Computed values

shandite-type Ni3S2Tl2, Cl_S, 25% Cl doping | PBE (remark: doubtful: the average over energy may be far from the value at the Fermi level itself, and can even change the other way) | density of states within about 0.4 eV of the Fermi energy: 0.583 states/eV per atom